DFT results

PET-OMat-S (machine-learned potential) predicts that GaInAsBi (P3m1, No. 156) has a volume of 32 Å³/atom.

r2SCAN gives Sr3Sc2Li2O5Se2 (I4/mmm, No. 139) a formation energy of -2.9 eV/atom.

rVV10 predicts that ordered Zr0.5Ti0.5Te2 (P2/m, No. 10) (biaxial ε_∥ = -1.2%, (100) plane) has a volume of 29 Å³/atom.

r2SCAN gives ordered Mg1.5Hg0.5MnTe3 (P3m1, No. 156) (remark: not the ground state) a lowest optical phonon at the zone centre (negative if imaginary) of 18.11 cm⁻¹.